Within rev-vdW-DF2, the decomposition of surface-bound RuOF$_{4}$ to surface-bound RuOF$_{3}$ and F on Ru(0001) with 13.8 coadsorbed Al atoms per nm² (A = 1.02 nm²) (remark: further bonds break past the saddle) is found to have a d(Ru–F) at the transition state for the bond being cleaved of 2.35 Å, a magnitude of the imaginary frequency at the transition state in the rigid-slab approximation of 158 1/cm, a net Bader charge of the adsorbate at the transition state of -4.25 e and a ZPE correction to E$_{a}$,fwd of -0.03 eV.